PBE+D3(BJ) run on ε-InSe, neutral vacant In site (site 2 of 2), supercell size: 32 atoms (remark: doubtful: the moment doesn't fit the electron count, so bands are partly filled on this k-mesh) finished: theoretical electronic gap between occupied and empty levels = 0.000 eV
HSE06+D3(BJ) run on As, substitutional Te dopant in a sheet, +2% in-plane biaxial strain, 1 in 32 substituted finished: theoretical electronic gap between occupied and empty levels = 0.211 eV, largest single-site spin moment (m_max) = 0.162 μB
DFT (PBEsol) run on In4PAs2Sb (R3m), neutral vacant As site (site 2 of 2), supercell size: 32 atoms finished: theoretical electronic gap between occupied and empty levels = 0.000 eV
RPBE run on MgSnN2 (R3m), neutral Mg-on-Sn antisite, supercell size: 28 atoms finished: theoretical electronic gap between occupied and empty levels = 0.071 eV
DFT (PBE) run on WMo3S6Se2 (Cm), Bi substitutional on Mo (site 3 of 3), substitution level 1/6 finished: theoretical electronic gap between occupied and empty levels = 0.000 eV
DFT (PBE) run on GaAlSb2 (P3m1), Zn substitutional on Al, dopant: Zn, 25% finished: theoretical electronic gap between occupied and empty levels = 0.000 eV
revTPSS run on NaMo3S3 (P63/m), Cd substitutional on Na, substitution level 1/4 finished: theoretical electronic gap between occupied and empty levels = 0.000 eV
HSE06 hybrid DFT run on InGa3Te4 (P3m1), As substitutional on Te (site 1 of 4), dopant: As, 25% finished: theoretical electronic gap between occupied and empty levels = 0.000 eV
revPBE+D3(BJ) run on BiSb3Se2Te4 (Cm) finished: theoretical electronic gap between occupied and empty levels = 0.114 eV
DFT (PBEsol) run on BAlAs2 (P3m1), Si substitutional on Al, substitution level 1/9 finished: theoretical electronic gap between occupied and empty levels = 0.000 eV, theoretical maximum gap around the Fermi energy = 0.211 eV
DFT-LDA run on Y2ScInN4 (P4mm), C substitutional on N (next to 4 In, 1 Sc and 1 Y), substitution level 1/16 finished: theoretical electronic gap between occupied and empty levels = 0.000 eV
RPBE run on SnSi3 (R3), As substitutional on Sn (site 3 of 3), substitution level 1/6 finished: theoretical electronic gap between occupied and empty levels = 0.000 eV